We ran transition-state theory on RPBE//r2SCAN+rVV10 on the etch step (*O)SiF3 + PF3(g) → *OPF2 + SiF4(g) (PF3 breaking the last Si-O back bond; once the site has reacted with 2 HF) on amorphous SiO2 with 4.1 OH per nm² (at the Si that starts bonded to F at 1.56, F at 1.57, F at 1.57 and O at 1.60 Å, whose 1.60 Å bond breaks, 1.45 nm² cell) (remark: r2SCAN+rVV10 missed its lab check on barriers; a higher saddle may lie on the way; one patch of a glass that a learned potential made; one site of one small amorphous model; the surface is metastable, as it has a lower form) and found that its log10(r/s⁻¹) for barrier crossing per vacant site from the gas at 1 Torr and 25 °C is -35.3, its log10(r/s⁻¹) for barrier crossing per vacant site from the gas at 1 Torr and 250 °C is -19.9 and its log10(r/s⁻¹) for barrier crossing per vacant site from the gas at 1 Torr and 600 °C is -11.5.
When the reaction C6H4N3* + H2 → benzotriazole + H* at a full inhibitor layer of benzotriazole (bound by benzotriazole + NH2* → C6H4N3* + NH3; 3.4 per nm²) on a-Si<sub>3</sub>N<sub>4</sub> with an areal density of 4.3 per nm² for NH<sub>2</sub> and 4.3 per nm² for NH (1.16 nm² supercell, gas pressure 10 Pa) is calculated with transition-state theory on optB88-vdW//r2SCAN+rVV10 (remark: r2SCAN+rVV10 missed its lab check on layers' densities and losses; its edge-sharing tetrahedra may be unusually reactive; one patch of a glass that a learned potential made; the slab has a lower form), the Arrhenius E<sub>a</sub> of the reaction from the adsorbed state at 250 °C is 2.45 eV, the log10 of the forward rate constant from the adsorbed state (s⁻¹) at 250 °C is -13.5, the log10 of the rate constant of the reverse reaction in s⁻¹ at 250 °C is -6.6, the Arrhenius activation energy for desorption of the gaseous product at 250 °C is 1.06 eV, the log10 of the desorption rate constant of the gaseous product in s⁻¹ at 250 °C is 7.5 and the log10 of the reaction probability per surface collision at 250 °C is -25.4.
We ran transition-state theory on r2SCAN+rVV10 on the reaction H* + H* → H2(g) (recombinative desorption) at neighbouring atoms of two dimers in one row (Si-H and Si-H) on H-covered Si(001)-2×1, with one As atom as the first atom's partner in its dimer (no H on As, 2.36 nm² cell) (remark: this method missed its lab check on barriers) and found that its log10 of the rate constant in s⁻¹ at 400 °C is -3.1, its log10 of the rate constant in s⁻¹ at 600 °C is 0.8, its log10 of the rate constant in s⁻¹ at 800 °C is 3.4 and its log10 of the rate constant in s⁻¹ at 1000 °C is 5.1.
When two-step rhodium thermal ALD on a Rh(111) substrate with a RhCl3–AlH3(N(CH3)3) pulse sequence (doses: 10 Pa for 2 s then 100 Pa for 10 s, with 5 s purges) is calculated with a mean-field microkinetic model on r2SCAN+rVV10//rev-vdW-DF2 (worse than guessing on published processes) (remark: this model missed its lab check; some by-products' volatility is assumed; saturation is unsure, as dense layers rebuild the surface; the slab's lower magnetic state isn't used; growth, with solid RhAl favoured; the co-reactant alone keeps depositing its own metal; the outcome rests on a by-product's vapour pressure, which is very unsure), the net growth per cycle (GPC) of Rh at 300 °C is 4.4 atoms/nm².
When a hole-induced peroxide defect (self-trapped holes, net charge +2) in amorphous In-Ga-Zn oxide of atomic ratio In:Ga:Zn = 2:3:1 (VBM-site average, E<sub>F</sub> = E<sub>CBM</sub>, vs. defect-free film) is calculated with DD-PBE0 (remark: a learned potential made the glass; not checked against measurements, and a related check on crystals missed), the E<sub>form</sub>, charge state +2 is 4.58 eV.
When the appearance of H⁺ from gaseous C<sub>2</sub>H<sub>2</sub> under electron impact (co-products: C<sub>2</sub>H + 2 e⁻) (parent molecule: acetylene) is calculated with PBE0-D3(BJ)//ωB97X-D3(BJ), the minimum energy thermochemically required for the reaction at 0 K is 19.27 eV.
When an isolated pair of neutral Be and Sc atoms (lowest electronic state found, relative to the separate atoms) is calculated with scalar-relativistic CCSD(T) (remark: not checked against measurements), the E<sub>int</sub> at R = 0.3 Å is 866.1 eV, the E<sub>int</sub> at R = 0.35 Å is 598.9 eV, the E<sub>int</sub> at R = 0.4 Å is 428.9 eV, the E<sub>int</sub> at R = 0.45 Å is 318.1 eV, the E<sub>int</sub> at R = 0.5 Å is 243.6 eV and the E<sub>int</sub> at R = 0.6 Å is 152.1 eV.
We ran scalar-relativistic r2SCAN on the isolated neutral Xe–La diatomic system (lowest-energy state found, separate α and β spatial orbitals) and found that its total spin squared ⟨S²⟩ at an interatomic distance of 0.8 Å is 8.80, its total spin squared ⟨S²⟩ at an interatomic distance of 0.9 Å is 3.82, its total spin squared ⟨S²⟩ at an interatomic distance of 1 Å is 0.77, its total spin squared ⟨S²⟩ at an interatomic distance of 1.1 Å is 0.76, its total spin squared ⟨S²⟩ at an interatomic distance of 1.2 Å is 0.76 and its total spin squared ⟨S²⟩ at an interatomic distance of 1.3 Å is 1.11.
We ran HSE06 ΔSCF on a Ge atom (bonded to 2 O at 1.78 Å and 2 Ge at 2.42 to 2.46 Å; 1.0 Å into the Ge from the interface) in a stack of (001) germanium with a nitrided GeO<sub>2</sub> dielectric (remark: atoms' shifts narrowly missed their lab check; one small model of the interface) and found that its ΔBE(Ge 2p) vs. the mean in the Ge interior is 0.95 eV.
We ran HSE06 on r2SCAN geometries on a Zn atom (bonded to 4 O at 1.92 to 2.05 Å) in a-In–Ga–Zn–O with cation ratio In:Ga:Zn = 2:1:2 (defect-free, melt-quenched sample 4) (remark: such values missed their lab check; a learned potential made the glass) and found that its zinc-67 quadrupolar coupling C_Q is -14.5 MHz.
We ran B2GP-PLYP-D3(BJ)//ωB97X-D3(BJ) on gaseous SiF4(NHMe2) (name: (dimethylamine)tetrafluorosilicon) (remark: not checked against measurements) and found that its first vertical ionization energy is 11.77 eV and its adiabatic ionization energy (AIE) with the cation as a loose complex of fragments is 8.45 eV.
When Al(CH<sub>3</sub>O)(CH<sub>3</sub>)<sub>2</sub> adspecies on the Al termination of Al<sub>3</sub>Ta(110) is calculated with detailed balance with unit sticking on optB88-vdW//rev-vdW-DF2 (remark: the same calculation in rev-vdW-DF2 missed its lab check on binding energies), the log10 of the rate constant for desorption in s⁻¹ at 200 °C is -1.6, the log10 of the rate constant for desorption in s⁻¹ at 300 °C is 1.9 and the log10 of the rate constant for desorption in s⁻¹ at 400 °C is 4.4.